First-principles data

(O<sub>2</sub>)Al<sub>2</sub>F<sub>8</sub> (space group Immm); r²SCAN+rVV10; calculated E<sub>g</sub>: 0.90 eV
PtIr<sub>2</sub>O<sub>6</sub> (platinum iridium oxide) (space group P2/m); r2SCAN (remark: the magnetic order is undecided); net magnetic moment μ: 0.00 μB/atom
AlZr<sub>3</sub>N<sub>5</sub> (aluminum zirconium nitride) (space group P-6m2); r2SCAN; enthalpy of formation: -1.47 eV atom⁻¹
Hf6Zr2C (space group Pmn21), no spin; r2SCAN; enthalpy of formation: -0.21 eV atom⁻¹
Ge-fresnoite (Ba<sub>2</sub>TiGe<sub>2</sub>O<sub>8</sub>) (space group P4bm); r2SCAN; mass density: 4.79 g/cm³; formation energy ΔE<sub>cp</sub> relative to the most competing phases: 11 meV per atom; cohesive energy of the solid: 5.68 eV atom⁻¹; vs experiment: density = 4.89 g/cm³ (fresnoite type, powder, X-ray)
In<sub>3</sub>C (indium carbide) (space group Pm-3m); r2SCAN; enthalpy of formation: 1.13 eV atom⁻¹
intermetallic V<sub>2</sub>MoIn (space group Fm-3m); r2SCAN; net magnetic moment μ: 0.00 μB/atom
intermetallic LuCo<sub>2</sub>Tl (space group Pmma), double counting: fixed, kelvin: 600; PBEsol+DMFT at 600 K with a fixed double counting, paramagnetic; paramagnetic DMFT band gap: 0.0 eV; effective mass enhancement from dynamical mean-field theory: 2.40; DMFT electronic specific heat coefficient per formula unit: 54.1 mJ/(mol K²); maximum single-axis long-lived local moment of the paramagnetic phase from DMFT: 0.95 μB; largest instantaneous local magnetic moment along one axis from DMFT: 1.64 μB
Mg<sub>2</sub>ScNbO<sub>6</sub> (magnesium scandium niobium oxide) (space group R3); r2SCAN; average volume per atom: 11.0 Å³ per atom
NaMnSe2 (space group Fd-3m); r2SCAN; average volume per atom: 21.2 Å³ per atom
CaAg<sub>2</sub>WS<sub>4</sub> (calcium silver tungsten sulfide) (space group Pca2<sub>1</sub>); r2SCAN; net magnetic moment μ: 0.00 μB/atom
Ca<sub>2</sub>TaWO<sub>6</sub> (calcium tantalum tungsten oxide) (space group P2<sub>1</sub>/c); r2SCAN; average volume per atom: 12.1 Å³ per atom
intermetallic V<sub>4</sub>MnFe<sub>3</sub> (space group P4/mmm); r2SCAN; enthalpy of formation: -0.11 eV atom⁻¹
(H3O)Fe2O(AsF6)4F (space group Pmn21); derived from the RPA on the spins' coupling (on r²SCAN+U's orbitals); RPA stabilisation of the most favourable antiparallel state with respect to the ferromagnet: 204 meV per magnetic atom
intermetallic NaAlBi<sub>2</sub> (space group P-42<sub>1</sub>m), non-spin-polarized; r²SCAN+rVV10; average volume per atom: 35.4 Å³ per atom
Ba<sub>2</sub>SrWO<sub>6</sub> (barium strontium tungsten oxide) (space group Fm-3m); r2SCAN; modulus of rigidity: 46 GPa; tensile modulus: 121 GPa
RbCuCoO2 (space group P21); r²SCAN+U; mass density: 4.15 g/cm³; formation energy ΔE<sub>cp</sub> relative to the most competing phases: 99 meV per atom
InGaBiSb (space group R3m); HSE06 with spin-orbit coupling; SOC-included electronic gap at the HSE06 level: 0.00 eV
CrWO3 (space group R-3), (0001) surface; r²SCAN+U; specific surface energy: 1.87 J/m²
intermetallic Mn<sub>2</sub>Co<sub>2</sub>Al<sub>3</sub> (space group I4/mmm); r2SCAN; mass density: 5.96 g/cm³; formation energy ΔE<sub>cp</sub> relative to the most competing phases: 42 meV per atom; cohesive energy of the solid: 4.18 eV atom⁻¹; N(E<sub>F</sub>): 0.39 per eV per atom
intermetallic MnCd (space group Pm-3m); r2SCAN (remark: the magnetic order is undecided); maximum on-site magnetic moment: 4.16 μB; saturation magnetization: 1.32 T; magnitude of the spin polarization at the Fermi level: 40 %; min(E<sub>non</sub>-FM) − E<sub>FM</sub>: 1 meV per magnetic atom
ErNi2ScO5 (space group Pbam); r²SCAN+U; mass density: 7.06 g/cm³; formation energy ΔE<sub>cp</sub> relative to the most competing phases: 64 meV per atom
Zn<sub>3</sub>ZrO<sub>5</sub> (zinc zirconium oxide) (space group Cmcm); r2SCAN; mass density: 6.59 g/cm³; formation energy ΔE<sub>cp</sub> relative to the most competing phases: 148 meV per atom; cohesive energy of the solid: 4.89 eV atom⁻¹
Sr<sub>2</sub>LaCoO<sub>5</sub> (strontium lanthanum cobalt oxide) (space group C2); r²SCAN+U; maximum on-site magnetic moment: 2.86 μB; saturation magnetization: 0.00 T; min(E<sub>non</sub>-FM) − E<sub>FM</sub>: -68 meV per magnetic atom
CuTaWO<sub>7</sub> (copper tantalum tungsten oxide) (space group P-1); r²SCAN+rVV10 (remark: the magnetic order is undecided); maximum on-site magnetic moment: 0.72 μB; saturation magnetization: 0.00 T; min(E<sub>non</sub>-FM) − E<sub>FM</sub>: -1 meV per magnetic atom
intermetallic V<sub>2</sub>PdZn (space group P4/mmm); PBEsol; mass density: 8.54 g/cm³; formation energy ΔE<sub>cp</sub> relative to the most competing phases: 159 meV per atom; N(E<sub>F</sub>): 1.03 per eV per atom
V<sub>2</sub>AlAs<sub>3</sub> (vanadium aluminum arsenide) (space group P6<sub>3</sub>/mmc); r²SCAN+rVV10; enthalpy of formation: -0.45 eV atom⁻¹
Bi3S5 (space group C2/m); r²SCAN+rVV10; net magnetic moment μ: 0.00 μB/atom
CoAu<sub>2</sub>Te<sub>5</sub> (cobalt gold telluride) (space group C2/c); r²SCAN+rVV10; enthalpy of formation: -0.10 eV atom⁻¹
Au<sub>2</sub>GeMoO<sub>6</sub> (space group P-4); r2SCAN; mass density: 7.87 g/cm³; formation energy ΔE<sub>cp</sub> relative to the most competing phases: 110 meV per atom; cohesive energy of the solid: 4.63 eV atom⁻¹; N(E<sub>F</sub>): 0.08 per eV per atom
Ca4Ru3SbO14 (space group R-3m); r²SCAN, by a search for non-collinear orders; M<sub>tot</sub> (noncollinear): 0.00 μB per formula unit
LiMn<sub>4</sub>Ru<sub>2</sub>Pt<sub>4</sub>Cu (space group P4/mmm); r2SCAN; bulk modulus K: 165 GPa